DFT results

Q: What does r²SCAN give for CaPd6Pt6 (Immm, No. 71)?
A: The interband ε2 (3 eV) is 13 and the interband ε2 (5 eV) is 5.4.

Q: What does r²SCAN give for SrCu2Ge2 (I4/mmm, No. 139)?
A: The interband ε2 (0.5 eV) is 22, the interband ε2 (0.75 eV) is 13, the interband ε2 (1 eV) is 10, the interband ε2 (1.25 eV) is 8.2, the interband ε2 (1.5 eV) is 7.1 and the interband ε2 (2 eV) is 8.7.

Task: estimate the r²SCAN result for Nb4AuC2O (P-6m2).
Answer: interband ε2 (0.5 eV) 51, interband ε2 (0.75 eV) 52, interband ε2 (1 eV) 41, interband ε2 (1.25 eV) 36, interband ε2 (1.5 eV) 33 and interband ε2 (2 eV) 20

Task: estimate the r²SCAN result for LaCo4Cu (P-6m2).
Answer: interband ε2 (3 eV) 12 and interband ε2 (5 eV) 7.8

Q: What does r²SCAN give for ScTaNi4Al2 (P4/mmm)?
A: The interband ε2 (3 eV) is 13 and the interband ε2 (5 eV) is 12.

Task: estimate the r²SCAN result for Sc5IrAu4 (P4/mmm, No. 123).
Answer: interband ε2 (3 eV) 6.7 and interband ε2 (5 eV) 9.1

Q: What does r²SCAN give for Ta6IrSb (Pm-3, No. 200)?
A: The interband ε2 (3 eV) is 21 and the interband ε2 (5 eV) is 12.

Q: What does r²SCAN give for CaRh6As4 (P-6m2, No. 187)?
A: The interband ε2 (3 eV) is 14 and the interband ε2 (5 eV) is 8.2.